According to LC-ωPBE-D3(BJ)/SMD//B3LYP-D4, Si-N bond breaking by H2O (HF-assisted, aqueous, Si3N4 cluster model Si(NHSiH$_3$)$_3$-NH$_2$) (3 additional explicit water molecules, 1 M etchant, associative mechanism) (remark: this method missed its lab check; in ωB97M-V/SMD it lies below a neighboring minimum, so is no barrier from that side) has a Gibbs energy of the second transition state relative to the separated reactants (Si-N breaks, 25 °C) of 14.2 kJ/mol.
At the LC-ωPBE-D3(BJ)/SMD//B3LYP-D4 level, Si-N bond breaking by H2O (H$_3$PO$_4$-assisted, aqueous, Si3N4 cluster model SiF$_3$-NH$_2$) (3 additional explicit water molecules, 1 M etchant, associative mechanism) (remark: this method missed its lab check; in ωB97M-V/SMD it lies below a neighboring minimum, so is no barrier from that side) shows a Gibbs energy of the second transition state relative to the separated reactants (2 H transfers, 25 °C) of 19.0 kJ/mol.
According to LC-ωPBE-D3(BJ)/SMD//B3LYP-D4, the attack of NH$_3$(aq) that breaks the Si–N bond of Si(NHSiH$_3$)$_2$(OH)-NHSiH$_3$ (a cluster representing silicon nitride) (3 additional explicit water molecules, 1 M etchant, associative mechanism) (remark: this method missed its lab check; in ωB97M-V/SMD it lies below a neighboring minimum, so is no barrier from that side) has a Gibbs energy of the second transition state relative to the separated reactants (Si-N breaks, 25 °C) of 78.6 kJ/mol.
According to ωB97M-V/C-PCM//B3LYP-D4, the aqueous cleavage of the Si-N bond of Si(NH2)3-N(SiH3)2 (a cluster model of silicon nitride) by HF with acetic acid (3 further explicit waters, etchant at 1 mol/L, its parts already together, associative path) (remark: this method missed its lab check; in ωB97M-V/SMD it lies below a neighboring minimum, so is no barrier from that side) has a Gibbs energy of the second transition state relative to the separated reactants (H transfer, 25 °C) of -34.1 kJ/mol and a Gibbs energy of the fourth transition state relative to the separated reactants (H transfer, 25 °C) of -45.8 kJ/mol.
At the r2SCAN-D4/SMD//B3LYP-D4 level, the aqueous oxidation of the Ga-P bond of GaCl2(H2O)-PH2 (a cluster model of GaP) by Br2 (3 further explicit waters, etchant at 1 mol/L, multistep oxidation) (remark: this method missed its lab check; in ωB97M-V/SMD it lies below a neighboring minimum, so is no barrier from that side; includes the metal's uptake of water; the metal may hold too few waters) shows a Gibbs energy of the second transition state relative to the separated reactants (Ga-P breaks, 25 °C) of -147.6 kJ/mol.
At the PBE0-D3(BJ)/SMD//B3LYP-D4 level, the aqueous cleavage of the Ge-Ge bond of GeHF2-GeH3 (a cluster model of germanium) by HF (3 further explicit waters, etchant at 1 mol/L, associative path) (remark: this method missed its lab check; the vibrations don't confirm a saddle) shows a Gibbs energy of the second transition state relative to the separated reactants (Ge-Ge breaks, 25 °C) of 162.0 kJ/mol.
According to ωB97M-V/C-PCM//B3LYP-D4, the aqueous cleavage of the Si-Ge bond of Si(OSiH3)(GeH3)2-GeH3 (a cluster model of SiGe under its native oxide) by F⁻ (3 additional explicit water molecules, 1 M etchant, associative mechanism) (remark: this method missed its lab check; no saddle was found, so a constrained structure stands in for it) has a Gibbs energy of the second transition state relative to the separated reactants (Si-Ge breaks, 25 °C) of 41.2 kJ/mol.
According to PBE0-D3(BJ)/SMD//B3LYP-D4, the aqueous reaction of HF with Zr(OH)$_3$-NHZr(OH)$_3$ (a model cluster for the oxidised surface of zirconium nitride) that breaks the Zr–N bond (with 3 extra explicit water molecules and 1 M etchant, route where the new group first attaches to the metal) (remark: this method missed its lab check; no saddle was found, so a constrained structure stands in for it; includes the metal's uptake of water; the metal may hold too few waters; forms with a further bridge, which can be much lower, were left out) has a Gibbs energy of the second transition state relative to the separated reactants (Zr-N breaks, 25 °C) of -107.1 kJ/mol.
At the ωB97M-V/C-PCM//B3LYP-D4 level, Si-H bond cleavage in SiH(SiH$_3$)$_2$-H (Si cluster model) by aqueous HF (3 additional explicit water molecules, 1 M etchant, associative mechanism) (remark: this method missed its lab check; in ωB97M-V/SMD it lies below a neighboring minimum, so is no barrier from that side) shows a Gibbs energy of the second transition state relative to the separated reactants (Si-H breaks and H transfer, 25 °C) of 91.9 kJ/mol.
At the LC-ωPBE-D3(BJ)/SMD//B3LYP-D4 level, the aqueous cleavage of the B-O bond of [B(OH)F2-OSiH3]⁻ (a cluster model of borosilicate glass) by HF with H3O⁺ (3 further explicit waters, etchant at 1 mol/L, its parts already together, dissociative path) (remark: this method missed its lab check; no saddle was found, so a constrained structure stands in for it) shows a Gibbs energy of the second transition state relative to the separated reactants (B-F forms and H transfer, 25 °C) of 46.2 kJ/mol.
According to PBE0-D3(BJ)/SMD//B3LYP-D4, Ge–Ge bond cleavage by water in the Ge cluster model GeH(GeH$_3$)(OH)-GeH$_3$ in the aqueous phase (in neat water with 3 additional explicit waters, direct route without adduct formation) (remark: this method missed its lab check; in ωB97M-V/SMD it lies below a neighboring minimum, so is no barrier from that side) has a Gibbs energy of the second transition state relative to the separated reactants (H transfer, 25 °C) of 120.9 kJ/mol.
According to ωB97M-V/C-PCM//B3LYP-D4, the rupture of the Si–N linkage upon HF$_2$⁻ attack on SiF$_3$–NHSiH$_3$ (a molecular model of silicon nitride) in aqueous media (3 additional explicit water molecules, 1 M etchant, associative mechanism) (remark: this method missed its lab check; in ωB97M-V/SMD it lies below a neighboring minimum, so is no barrier from that side) has a Gibbs energy of the second transition state relative to the separated reactants (H transfer, 25 °C) of -5.3 kJ/mol.